Simulation summary

According to r²SCAN+rVV10, a 3-layer stack of GaS in AbbA CaaC AbbA stacking (bottom-up stacking notation, uppercase anions) (remark: not checked against measurements) has a mean electrostatic potential at layer 2's atoms minus layer 1's (from the bottom) of 16.5 mV, an electron transfer upward from layer 1 to layer 2 of -0.54 ×10¹² cm⁻², a mean electrostatic potential at layer 3's atoms minus layer 2's (from the bottom) of -16.5 mV and an electron transfer upward from layer 2 to layer 3 of 0.54 ×10¹² cm⁻².